* hcp Ru(0001) on both sides of 3.5 H atoms per nm², layers listed bottom to top, close-packed directions aligned: DFT (r2SCAN) (remark: an idealized interface) net charge per unit area of the H from Bader analysis -0.8 e/nm²